DFT results

We ran PBE+D3(BJ) on HfZrI4Cl4 (space group P2) (on the lattice of HfZrBr4Cl4) (remark: doubtful) and found that its electron band mass is 1.40 mₑ.
When SnSi6C7 (space group R3m, no. 160) (biaxial ε∥ = +1%, (0001) plane) is calculated with r2SCAN meta-GGA, the electron band mass is 0.39 mₑ.